[MACE-MPA-0 (machine-learned potential)] intermetallic Ti2PdNi3Al2 (P-4m2): energy of formation = -0.64 eV per atom